Al on Ga's site with added F near the interface of amorphous SiO2 on amorphous InGaZnO4 (model 2) (6.4 Å into the amorphous InGaZnO4 from interface 1) was studied in HISS (remark: one site in one model; includes a wider rearrangement of the stack; an unsure charge correction; its depth differs with its charge; not checked against measurements), where its binding energy of F relative to a free F atom (positive if bound), Fermi level at the VBM of amorphous InGaZnO4 equals 6.60 eV.